DFT results

Formula	Case	Theory	Remark	Initial-state contribution to the Ga 1s binding energy shift from the average over Ga atoms in the defect-free film [eV]	Initial-state ΔBE(Ga 1s) vs. the same atom without the defect [eV]
am-InGaZnO4	Ga atom (bonded to 4 O; 3.72 Å from the defect) at an O vacancy holding one H (charge +1; as H on metal; the missing O was bonded to 1 Ga and 2 Zn; nearest metals Zn at 1.8 Å, Zn at 2.6 Å, Ga at 3.5 Å, Zn at 3.6 Å and Zn at 3.6 Å)	DFT (r2SCAN)	not checked against measurements; a learned potential made the glass; includes a lasting rearrangement of the glass; without the cell's charged background, about 0.2 eV higher per unit of positive charge; with the core hole its sign may differ	0.06	-0.19